compound; case; functional; remark; apparent activation barrier, referenced to the gas-phase reactant [eV]
the reaction Ir(MeCp)(cod)* → Ir(cod)* + (MeCp)* on Ir(111) precovered with 5.0 O per nm²; 1.61 nm² cell, cod: 1,5-cyclooctadiene; rev-vdW-DF2; "this method missed its lab check on clean surfaces' barriers; the barrier may be too high, as the path starts above the reactants' lowest state; any barrier to entering the layer is left out; the saddle is mainly another motion than the bond's breaking"; -0.35
the reaction (CH3)2NNH2* → N(CH3)2* + NH2* on Mo(110) precovered with 5.3 I per nm²; 1.12 nm² cell; r2SCAN+rVV10//rev-vdW-DF2; "the same calculation in rev-vdW-DF2 missed its lab check on clean surfaces' barriers; the barrier may be too high, as the path starts above the reactants' lowest state; the layer rearranges into a higher form than its reference, and a lower one may exist; any barrier to entering the layer is left out"; -0.25